Simulation summary

Calculations on LaAm3N4 (lanthanum americium nitride) (Cmmm, No. 65) with r2SCAN yield a Fermi-level DOS including spin-orbit effects of 0.97 per eV per atom.
With r2SCAN+U+rVV10, we obtain for InFe2Br6Cl2 (P1, No. 1) a calculated band gap of 0.93 eV.
With r2SCAN, we obtain for the La-Co-In compound LaCo2In5 (Immm, No. 71) an average atomic basin volume of lanthanum from Bader analysis of 25.4 Å³, an average atomic basin volume of cobalt from Bader analysis of 17.1 Å³ and an average atomic basin volume of indium from Bader analysis of 22.9 Å³.
Calculations on KMoO6As (Pnma, No. 62) with r2SCAN yield a hole effective mass along the b axis of 3.1 m_0, an effective mass of holes in the a direction of 6.5 m_0 and a c-axis hole effective mass of 9.3 m_0.
Calculations on BaCaVO9P2 (P2_1/c, No. 14) with r2SCAN+U yield a modulus of elasticity in shear of 39.6 GPa, an elastic modulus of 103 GPa, a ν of 0.30, a density ρ of 3.95 g/cm3, a bulk modulus of 84.6 GPa and a universal anisotropy of 0.65.
With r2SCAN, we obtain for the Mn-Ru-Al compound MnRu3Al2 (Cmmm, No. 65) an ωp of 4.52 eV, a root mean square (RMS) electron velocity on the Fermi surface of 4.54 ×10⁵ m/s, a figure of merit ρ0λ of 12.6 ×10⁻¹⁶ Ω m², a ħω_p,min of 3.48 eV, a maximum Drude plasma frequency of 5.61 eV and a figure of merit ρλ along the optimal transport axis of 8.36 ×10⁻¹⁶ Ω m².
With r2SCAN, we obtain for Hf2Pt9Zn (P4/mmm) a formation enthalpy of -0.92 eV atom⁻¹.
With r2SCAN+rVV10, we obtain for Bi3Y8SbTe4 (R-3m, No. 166) a R at λ = 450 nm of 34 %, a R at λ = 550 nm of 32 %, a R at λ = 633 nm of 28 % and a R at λ = 650 nm of 27 %.
Calculations on Sr4GaAs4 (strontium gallium arsenide) (P4_2/nmc, No. 137) with r2SCAN+rVV10 yield a formation enthalpy of -1.19 eV atom⁻¹.
Calculations on Mg30NiAlO32 (P4/mmm) with r2SCAN+U yield an energy above hull (E_hull) of 33 meV/atom and a density ρ of 3.71 g/cm3.
With r2SCAN+rVV10, we obtain for C12H8CoCuN8O4 (C2/c, No. 15) an effective density of states in the valence band at 300 K of 1.2e+21 cm⁻³, an energy separation to the next valence band of the same spin of 0.00 eV and an energy separation between the spin-up and spin-down valence-band maxima of 0.17 eV.
Calculations on NiSn(PO4)2 (P21/m) with r2SCAN+U yield an average electron effective mass of 0.60 m_0.